First-principles data

Task: estimate the r2SCAN+U result for the (211) surface of CuMnTe4O10 in P42/nbc.
Answer: E_surf 0.56 J m⁻²

Task: estimate the DFT (r2SCAN) result for the (100) ordered Ba0.75Sr0.25O surface in #221.
Answer: E_surf 0.41 J m⁻²